First-principles data

Crystal, Symmetry, Method, Remark, Result
Na3TbBi2Se6, C2/m, HSE06, 4f levels left out, calculated band gap including spin-orbit coupling 1.78 eV; calculated min. direct gap (incl. SOC) 2.05 eV
CoFeTe4, P21/c, r²SCAN, -, calculated band gap including spin-orbit coupling 0.00 eV
TlErIn2Br6, R3, HSE06, 4f levels left out, calculated band gap including spin-orbit coupling 3.39 eV; calculated min. direct gap (incl. SOC) 3.45 eV
Tl2ScNpSe4, P2/m, r2SCAN+rVV10, -, calculated band gap including spin-orbit coupling 0.38 eV
CsPbHoBr6, P312, r2SCAN+rVV10, 4f levels left out, calculated band gap including spin-orbit coupling 3.42 eV; calculated min. direct gap (incl. SOC) 3.42 eV
CsPbHoCl6, P312, r2SCAN+rVV10, 4f levels left out, calculated band gap including spin-orbit coupling 4.02 eV; calculated min. direct gap (incl. SOC) 4.02 eV
La4Cu4O4Se3S, P4mm, GW (G₀W₀@r2SCAN), -, calculated band gap including spin-orbit coupling 2.84 eV
Pb2TmSbO6, C2/m, r²SCAN, 4f levels left out, calculated band gap including spin-orbit coupling 2.48 eV; calculated min. direct gap (incl. SOC) 2.58 eV